DFT results

Formula, System, Theory, Remark, "Hf 4f7/2 binding energy (referenced to the vacuum level of the adsorbate-free surface, calibrated to one measured line) [eV]"
"HfO2(001) (monoclinic, fluorinated, bridging F: 7.6 nm⁻²)", "surface Hf atom (bonded to 4 O and 2 F, and to O of the adsorbate; 1.1 Å below the adsorbate-free surface's top heavy atom) beside intact adsorbed CO2, at a coverage of 0.95/nm²", PBEsol ΔSCF on r2SCAN+rVV10 geometries, "its lab check passed, but had no case like this; one of several forms of this termination; the surface is metastable, as it has a lower form; its calibration, in a metal, may not carry over; less sure for a transition metal in a compound", 22.39